Within rev-vdW-DF2, substitutional Cl at the Mo site 1.5 Å below the Si-terminated Mo₃Si(110) surface (off-site relaxation of Cl) (remark: this method missed its lab check on pure metals; metastable, as the impurity lies lower away from the site) is found to have a Cl_Mo defect formation energy with chemical potentials fixed by gas-phase HCl minus ½ H₂ for Cl and the elemental solid for Mo of 2.04 eV and an E_seg (vs. equivalent site 4.1 Å deep, negative when this site is preferred) of -2.05 eV.